Q: What does r2SCAN ΔSCF give for a zinc-on-gallium substitution adjacent to an arsenic-on-gallium antisite defect in GaAs (charge -1, atom: As with 4 As at 2.53 to 2.61 Å, part of the defect) (remark: such values missed their lab check; one k-point can split like atoms by about 0.3 eV)?
A: The As 3d BE shift due to initial-state effects, relative to the perfect lattice is 0.64 eV.